## reaction Rh(Me-amd)(CO)2* → Rh(Me-amd)(CO)* + CO* on Rh(111) precovered with 1.9 Me-amd per nm², 1.57 nm² cell, Me-amd: N,N'-dimethylacetamidinate
RPBE//rev-vdW-DF2 results
remark: the top lies below the separated reactants or products
activation barrier relative to the adsorbed reactant: -0.63 eV
ETS − E(gas-phase reactant): -0.64 eV

## reaction Ti(CH3CH(CH3)O)(CH3C(CH3)O)* → Ti(CH3CH(CH3)O)* + CH3C(CH3)O* on Si/Ti-terminated Ti5Si3(0001)
optB88-vdW//rev-vdW-DF2 results
remark: the same calculation in rev-vdW-DF2 missed its lab check; the program warned about an electronic state; the saddle has no imaginary mode on a rigid slab
activation barrier relative to the adsorbed reactant: 0.52 eV

## reaction MoO2(acac)2* → MoO(acac)2* + O* on Mo(110) precovered with 9.1 NH per nm², 1.75 nm² cell, acac: acetylacetonate
rev-vdW-DF2 results
remark: this method missed its lab check on clean surfaces' barriers; the layer rearranges into a higher form than its reference, and a lower one may exist; the layer has a lower arrangement that the search missed; the barrier may be too high, as the path starts above the reactants' lowest state
activation barrier relative to the adsorbed reactant: 2.36 eV

## the reaction CH3OH* → CH3O* + H* on Ir(100)
r2SCAN+rVV10//rev-vdW-DF2 results
remark: the same calculation in rev-vdW-DF2 missed its lab check
activation barrier relative to the adsorbed reactant: 0.49 eV
ETS − E(gas-phase reactant): -0.44 eV

## reaction cyclo[C(CH3)CH2CH2CHCH]* → MeCpH* + H* on Al-terminated D023-ZrAl3(110), MeCpH: 1-methylcyclopentadiene
optB88-vdW//rev-vdW-DF2 results
remark: the same calculation in rev-vdW-DF2 missed its lab check
activation barrier relative to the adsorbed reactant: 1.26 eV

## reaction Ru(C6H6)(tmm)* → Ru(C6H6)* + tmm* on Ru(0001) precovered with 7.5 CO per nm², 1.59 nm² cell, tmm: trimethylenemethane
optB88-vdW//rev-vdW-DF2 results
remark: the same calculation in rev-vdW-DF2 missed its lab check on clean surfaces' barriers; the path may rise further; only an estimate, as no saddle converged
activation barrier relative to the adsorbed reactant: 4.12 eV
ETS − E(gas-phase reactant): 2.43 eV

## the reaction SiCl3CH3* → SiCl2CH3* + Cl* on Si-terminated Mo5Si3(110)
optB88-vdW//rev-vdW-DF2 results
remark: the same calculation in rev-vdW-DF2 missed its lab check
activation barrier relative to the adsorbed reactant: 0.64 eV
ETS − E(gas-phase reactant): 0.11 eV

## dissociation of adsorbed SiBrI3 into adsorbed SiI3 and adsorbed Br on the Si-terminated (021) surface of C49-TiSi2 (indexed with a < c < b)
rev-vdW-DF2 results
remark: this method missed its lab check; a lower path, on which other bonds change too, may exist; further bonds break past the saddle
activation barrier relative to the adsorbed reactant: 0.46 eV
ETS − E(gas-phase reactant): -0.16 eV

## reaction cyclo[C(CH3)(NCH3)N(CH3)SiH]* → SiHN(C(CH3)(NCH3))(CH3)* on Ni/Si-terminated NiSi(010) (axes b < a < c)
rev-vdW-DF2 results
remark: this method missed its lab check
activation barrier relative to the adsorbed reactant: 0.11 eV

## MoBr4(ads) → MoBr3(ads) + Br(ads) on tetragonal MoSi2(112) (Si termination, Br precoverage 6.5 nm⁻²), 1.24 nm² cell
rev-vdW-DF2 results
remark: this method missed its lab check on clean surfaces' barriers; the surface itself rearranges; the layer has a lower arrangement that the search missed; the saddle has no imaginary mode on a rigid slab; the layer rearranges into a higher form than its reference, and a lower one may exist; getting through the layer probably has a higher barrier
activation barrier relative to the adsorbed reactant: 1.45 eV

## the reaction Ru(acac)3* → Ru(acac)2* + acac* on Al-terminated RuAl(100) precovered with 2.5 CH3 per nm², 1.61 nm² cell, acac: acetylacetonate
RPBE//rev-vdW-DF2 results
remark: DFT didn't follow the whole path
activation barrier relative to the adsorbed reactant: 0.23 eV

## reaction AlI3* → AlI2* + I* on Al-terminated θ-CuAl2(001) precovered with 2.2 acac per nm², 1.83 nm² cell, acac: acetylacetonate
rev-vdW-DF2 results
remark: this method missed its lab check on clean surfaces' barriers; the layer rearranges into a higher form than its reference, and a lower one may exist; the layer has a lower arrangement that the search missed; the surface itself rearranges
activation barrier relative to the adsorbed reactant: 0.17 eV

## TaCl5* → TaCl4* + Cl* on H-precovered, Si-terminated TaSi2(10-12) (13.8 H/nm²), 1.53 nm² cell
rev-vdW-DF2 results
remark: this method missed its lab check on clean surfaces' barriers; the surface itself rearranges
activation barrier relative to the adsorbed reactant: 0.97 eV

## reaction Al(acac)Cl* → AlCl* + acac* on Al/Cu-terminated η2-CuAl(001) (axes b < c < a), acac: acetylacetonate
r2SCAN+rVV10//rev-vdW-DF2 results
remark: the same calculation in rev-vdW-DF2 missed its lab check
activation barrier relative to the adsorbed reactant: 1.93 eV

## TaF5* → TaF4* + F* on the Al-terminated Al3Ta(110) surface with 3.6 CH3CH(CH2)CH3/nm² preadsorbed, 1.4 nm² cell
r2SCAN+rVV10//rev-vdW-DF2 results
remark: the same calculation in rev-vdW-DF2 missed its lab check on clean surfaces' barriers; the layer rearranges into a higher form than its reference, and a lower one may exist; an adsorbed state may be short-lived
activation barrier relative to the adsorbed reactant: 0.11 eV

## H2* → 2 H* on Si-terminated WSi2(112) (tetragonal phase) at 9.6 N nm⁻² precoverage, 1.24 nm² cell
RPBE//rev-vdW-DF2 results
remark: the surface itself rearranges; the layer rearranges into a lower form than its reference; the layer has a lower arrangement that the search missed; counts from the reactant's rearranged layer; the top may be too high, as its layer is in a higher form than the reactant's; may include a further rebuilding of the surface
activation barrier relative to the adsorbed reactant: 1.56 eV

## reaction Ni(Me-amd)2* → Ni(Me-amd)* + Me-amd* on Al/Ni-terminated NiAl(110) precovered with 11.0 H per nm², 1.64 nm² cell, Me-amd: N,N'-dimethylacetamidinate
rev-vdW-DF2 results
remark: this method missed its lab check on clean surfaces' barriers; the barrier may be far too high, as the path may not begin at the reactant's lowest pose
activation barrier relative to the adsorbed reactant: 1.33 eV
ETS − E(gas-phase reactant): -2.00 eV